Simulation summary

When the As_Si point defect in layer 2 of Si$_{0.5}$Ge$_{0.5}$/a-Ti$_{0.33}$(Si,Ge)0.67 interface sample 4 (site 3, coordination environment: 1 Ti, 3 Ge, 1 Si) is calculated with HSE06 (VASP, unrelaxed), the segregation energy E$_{seg}$ from the bulk is -0.33 eV and the change in electron Schottky barrier height is -0.338 eV. We ran HSE06 (VASP, unrelaxed, k points: 2) on the Al-doped a-Ti$_{0.33}$Si$_{0.67}$/Si contact (sample 4, dopant on Si site 2 in plane 2, with 4 Si neighbors) and found that its segregation energy E$_{seg}$ from the bulk is -0.6 eV and its change in electron Schottky barrier height is 0.658 eV.